Na₂AuBi [P6₃/mmc], neutral vacant Na site; r2SCAN+rVV10; E_vac (least electronegative species): 0.51 eV; vacancy-induced Δμ_tot: 0.00 μ_B